a-InGaZnO₄ surface at a coverage of 6.9 OH/nm², band of the symmetric Si-O stretch of O bonded to C and Si (mixed with the O-C stretch of CH2 bonded to C and O; Ga-O stretch of O bonded to Ga and Si; one mode per cell) at the reacting site after the step O-H* + Si(OEt)4 → O-Si(OEt)3* + EtOH, 1.2 nm² cell by GGA-PBEsol (remark: such values missed their lab check in r2SCAN+rVV10; one small patch, and a learned potential made the glass; the product may have lower forms) -> harmonic wavenumber 685 cm-1
InAlP₂:C (P-4m2, [C] = 6.8×10²⁰ cm⁻³, 6.25% of In sites), ordered alloy, periodic array of neutral dopants, at the undoped r2SCAN lattice, site symmetry m, no spin-orbit coupling by TASK on r2SCAN geometries (remark: not checked against measurements; another form is close in energy, and other methods may prefer it) -> theoretical mean energy of the majority-spin C p level in the gap (above the valence band edge) 0.49 eV, theoretical bottom of the majority-spin C p level in the gap (above the valence band edge) 0.44 eV, theoretical top of the majority-spin C p level in the gap (above the valence band edge) 0.54 eV, filling of the majority-spin C p level in the gap 100 %, share on C of the majority-spin C p level in the gap 33 %
Pt₂Al₃ (#164), isolated 1.9 nm thick (101̄0) slab, 16 atomic layers, both faces Al-terminated, 300 K, current along [0001] by r²SCAN (remark: not checked against measurements) -> ballistic conductance per width (Fermi level shifted by -0.2 eV) 7.28 G₀/nm, ballistic conductance per width (Fermi level shifted by -0.1 eV) 6.56 G₀/nm, ballistic conductance per width (Fermi level shifted by +0.1 eV) 5.74 G₀/nm, ballistic conductance per width (Fermi level shifted by +0.2 eV) 5.61 G₀/nm
V_O near the interface of orthorhombic HfO₂ with its (100) face on amorphous SiO₂, 5.7 Å into the amorphous SiO2 from interface 1, at a site bonded to 2 Si by TASK (remark: one site in one model; includes a wider rearrangement of the stack; not converged with the cell's size; the same calculation in HSE06 missed its lab check) -> transition level above valence band of orthorhombic HfO2 (0/-2) 4.64 eV
W(110)-(2×1)-O with O in threefold hollows at half-monolayer coverage, band of the rock of CH3 bonded to Si (mixed with the antisymmetric Si-C stretch of CH3 bonded to Si; the 3rd highest in wavenumber of 3 such; 3 modes per cell) at the reacting site after the step SiMe3(NMe2) → SiMe3* + NMe2*, 1.1 nm² cell by GGA-PBEsol (remark: not checked against measurements; the product may have lower forms) -> infrared intensity (per cell, field normal to the surface) 0.2 km/mol
polar o-Hf₀.₅Zr₀.₅O₂ with 6.25% of the cations replaced by Lu and 1.56% of the O sites left vacant as compensation, clamped to the polar phase's (001) plane at -2% biaxial strain, in its own lowest orientation, one quasi-random Hf15Zr15Lu2O63 cell by r2SCAN+rVV10 -> effective coordination number of Lu 6.3, mean bond length of Lu 2.215 Å, effective coordination number of Hf 6.7, mean bond length of Hf 2.128 Å, effective coordination number of Zr 6.6, mean bond length of Zr 2.139 Å
α-cristobalite SiO2(101) with 4.9 single silanols per nm², band of the O-H stretch of weakly hydrogen-bonded OH bonded to Hf and Si (one mode per cell) at the reacting site after the step Ta-O-H* + HfCl4 → Ta-O-HfCl3* + HCl (earlier: TaCl5 binds at O-H and loses Cl as HCl, then H2O replaces the grafted group's Cl with OH, releasing HCl (four times)), 1.6 nm² cell by rev-vdW-DF2 (remark: not checked against measurements; the product may have lower forms) -> infrared intensity (per cell, field normal to the surface) 79 km/mol
a Ge vacancy near the interface of HfO2/SiO2 on Si0.5Ge0.5(001) strained to Si, 1.7 Å into the Si0.5Ge0.5 from interface 1, the upper (001) face of Si0.5Ge0.5 against SiO2, at a site bonded to 4 Si by r²SCAN (remark: one site in one model; shallow levels aren't counted; includes a wider rearrangement of the stack) -> stable charge with the Fermi level at the VBM of Si0.5Ge0.5 0.00 e, stable charge with the Fermi level at the CBM of Si0.5Ge0.5 -1 e
dissociation of adsorbed SiBr₂ into SiBr* and Br* on Si-terminated Mo₅Si₃(110) by rev-vdW-DF2 (remark: not checked against measurements) -> reaction energy (each species adsorbed separately) -0.48 eV
α-Al2O3 (R-3c), Hf on Al's site next to interstitial H, net spin 1 μB at charge +1 and 0 μB at charge 0 by r2SCAN + one-dimensional multiphonon theory with HSE06 coupling (remark: one charge is never the lowest (negative U); such values missed their lab check badly, and real capture can be far faster) -> direct multiphonon capture cross-section at 300 K (hole capture at charge 0) 7.2e-16 cm²
aluminum (Al) (#225), Cu(Al) by r²SCAN -> magnetic moment of Cu 0 μB, relaxation volume -5.8 Å³, shortest Cu-Al distance 2.78 Å
dissociation of adsorbed C₂H₄ into CH₂CH* and H* on Al-terminated Ni₂Al₃(101̄1) by harmonic transition-state theory on rev-vdW-DF2 (remark: this method missed its lab check on barriers) -> log10 of the forward rate constant in s⁻¹ (200 °C) 0.1, log10 of the forward rate constant in s⁻¹ (300 °C) 2.4, log10 of the forward rate constant in s⁻¹ (400 °C) 4.0, log10 of the backward rate constant in s⁻¹ (300 °C, per site at unit coverages) 4.6, log10 of the reaction probability per collision from the gas (300 °C) -0.3
MgF2(110), ligand transfer F* + GaCl3 → Cl* + GaFCl2, which hands Cl to a top Mg atom (originally bonded to 5 F), 1.58 nm² cell by rev-vdW-DF2//r2SCAN+rVV10 (remark: r2SCAN+rVV10 missed its lab check on barriers; no saddle was found; the ligand ends on another atom) -> activation barrier (from the adsorbed state) 2.14 eV
clean Si-Co-Si trilayer-terminated CoSi₂(111), Br atom (bonded to Si and Co of the surface) of reacted TiBr4 (split into Br3Ti (on Co and Si) and Br (on Co and Si)), coverage 0.91 per nm² by RPBE ΔSCF on r2SCAN+rVV10 geometries (remark: its lab check passed, but had no case like this; other products may be lower) -> core-level Br 3d5/2 binding energy (from the Fermi level, calibrated to one measured line) 69.20 eV
O₃ on Ge(100)-(2×1) bearing a SH–H pair on every dimer in the same-side (non-alternating) arrangement along the row, coverage 0.78 per nm², reacted: split into O2 (on Ge) and O (on Ge), 1 O-O bond opened by rev-vdW-DF2//r2SCAN+rVV10 (remark: not checked against measurements; other products may be lower) -> reactive adsorption energy from the gas (negative if exothermic) -5.20 eV
aluminum nitride (AlN) (#186), Al primary knock-on atom (PKA), wurtzite structure, bonded to 4 N, 192-atom cell at 0 K, kicked about 3° off [000-1], 69° from pointing at a bonded neighbour, on a line that passes 0.2 Å from the N atom 3.1 Å ahead by r2SCAN molecular dynamics (remark: not checked against measurements; from the kinematics of one head-on collision with a free atom) -> minimum Xe ion energy to give the threshold recoil (for any lasting damage) 180 eV, minimum electron energy to give the threshold recoil (for any lasting damage) 731 keV